| formula | space group | theory | formation energy from the elements [eV/atom] | measured |
|---|---|---|---|---|
| Hf2S | P63/mmc | r2SCAN | -1.05 | - |
| V2Cu8Sb2H | P4/mmm | r2SCAN | 0.01 | - |
| KNb2S4 | P-6m2 | r2SCAN | -1.45 | - |
| Ni6SnTe2 | I4mm | r2SCAN | -0.14 | - |
| AuAlS2 | I-42d | r2SCAN | -0.71 | - |
| WTc2Ge | Fm-3m | r2SCAN+rVV10 | -0.11 | - |
| LaN | R3m | HSE06 | -1.37 | LaN (NaCl type, Fm-3m): formation enthalpy = -72 kcal/mol |
| Rb4Bi5Te10 | R-3m | r2SCAN | -0.61 | - |
| NaBaSb | P-62m | r2SCAN | -1.07 | - |
| Cu3I2Cl | C2/m | r2SCAN+rVV10 | -0.30 | - |
| AcRu2B2 | Fddd | r2SCAN | -0.53 | - |
| RbLuSnO4 | Pnma | r2SCAN | -2.51 | - |